DFT results

Calculations on CN2Ta2Ti (P-6m2) with PBE yield a magnetic moment of 0.14 μ_B/atom.
Calculations on PtCuSn2 intermetallic (P-3m1) (-1% (0001) biaxial strain) with WC yield a volume of 19.3 A^3/atom.